Computed values

Formula, Space group, Method, Conduction-band effective mass [m_e]
InGaS2, I222, DFT (r2SCAN), 0.36